DFT results

formula	symmetry	case	method	result
Pb2OF2	#137	-	r2SCAN	mean Pb Bader volume 24.9 Å^3; mean O Bader volume 14.4 Å^3; mean F Bader volume 15.8 Å^3
Y2Rh2Ir3B4	Fmmm	-	r2SCAN	average imaginary part of the interband relative permittivity (800–2500 nm) 21
Na2Lu2B2TeO10	#14	-	r2SCAN	bulk-to-shear modulus ratio 2.20; longitudinal wave speed c_L 5.58 km/s; sound velocity v_T (shear mode) 2.97 km/s; average sound speed v_avg 3.32 km/s; Θ_D 436 K; minimum lattice thermal conductivity κ_min 1.2 W m⁻¹ K⁻¹
La2Pt3Zn5	#72	-	r2SCAN	plasma energy 2.89 eV; Fermi velocity v_F (rms) 3.79 ×10⁵ m/s; ρλ 24.2 ×10⁻¹⁶ Ω m²; plasma frequency along the direction where it is lowest 2.39 eV; max. plasma freq. 3.20 eV; product of bulk resistivity and mean free path (ρ_0λ) along the optimal axis 18.5 ×10⁻¹⁶ Ω m²
Li2CeSnCl8	#2	Mössbauer hyperfine parameters of 119Sn	r2SCAN+rVV10	δ(Sn) relative to CaSnO3 or SnO2 4.15 mm/s; Sn Mössbauer ΔE_Q 0.74 mm/s; V_zz(Sn) -8.07 ×10²¹ V/m²; Sn-site field-gradient asymmetry parameter 0.81
AgUNbO6	P-31c	-	r2SCAN with spin–orbit coupling	spin-splitting energy ΔE (VB) 0.00 meV; valence-band spin-splitting strength α_v 0.00 eV Å; spin-orbit-induced spin splitting in the conduction band 0.00 meV; conduction-band spin-splitting constant α 0.00 eV Å
CuC2N8·H2O	#15	-	r2SCAN	per-atom electron population of the occupied N(2p) states 3.2; centre of gravity of the occupied N 2p states with respect to the top of the valence band -4.43 eV; per-atom electron population of the occupied H(1s) states 0.3; centre of gravity of the occupied H 1s states with respect to the top of the valence band -7.28 eV
ScFe6Ga6	#71	-	r2SCAN	enthalpy of formation -0.3 eV atom⁻¹